Simulation summary

Q: What does r²SCAN give for HfPd₃Al₂ [No. 164]?
A: The total DOS at the Fermi energy calculated with SOC is 0.40 per eV per atom.

Task: estimate the r²SCAN result for Zr4Au3 [I4/mmm].
Answer: total DOS at the Fermi energy calculated with SOC 0.45 per eV per atom